DFT results

crystal & system & theory & shortest bond length Al-F [Å] & longest bond length Al-F [Å] & bond length Al-O (to the surface) [Å] & height above the adsorbate-free surface's top heavy atom [Å] \\
\hline
α-Al$_{2}$O$_{3}$ (0001) (hydroxylated, bridging OH: 15.3 nm⁻²) & Al atom (bonded to 3 F, and to O of the surface) of intact adsorbed AlF3, areal coverage of 0.73 per square nanometer & r2SCAN+rVV10 & 1.67 & 1.68 & 1.82 & 1.9 \\